- Ba1 F4 Mn1 [Cmc2$_1$, No. 36]: r2SCAN+rVV10 (remark: in its own antiferromagnetic order) magnetic moment 0.00 μB/atom